compound, space group, method, "computed direct gap E_g,dir [eV]"
MgGa2O4, Cmcm, HSE06, 4.867